rhombohedral ClH₆IO₂ (space group R3m, no. 160) / SevenNet-l3i5+D3(BJ) (machine-learned potential) / single-crystal elastic constant C44: 6.03 GPa / maximum zone-centre vibrational frequency of the computational cell: 2925 cm^-1 / mixing energy relative to H₃OI and H₃OCl in the R3m structure: 10.06 meV atom⁻¹ / ν (Hill average): 0.303
orthorhombic Ag₂BaS₄Si (space group I222, no. 23), in the unit cell of BaAg₂SiSe₄ / r²SCAN (remark: without LO-TO splitting) / highest optical phonon frequency at Γ: 465 cm^-1
tetragonal CuScSe₂ (space group I4̄2d, no. 122) / SG4 / electron effective mass m*: 1.01 mₑ
tetragonal AgAlSe₄Sn (space group I4̄, no. 82) / PBEsol / lowest zone-center optical phonon frequency (negative if imaginary): 46.82 cm^-1
tetragonal Co₂IrSi₃ (space group P4/mmm, no. 123), in the unit cell of Ru₂IrSi₃ / PBEsol+SOC / magnetization M: 0.20 μ_B/atom
orthorhombic CsFr₃H₄Pt₂ (space group Amm2, no. 38) / PBEsol (remark: doubtful) / hole effective mass mh* harmonically averaged over directions: 0.983 mₑ
tetragonal CuGa₃P₂S₂ (space group P4̄m2, no. 115) / AM05 / volume per atom: 19.3 Å³ per atom
monoclinic PdSc₅ (space group C2/m, no. 12) / HSE06 / mean density of states in a window of roughly ±0.2 eV centred on EF: 0.937 states/eV per atom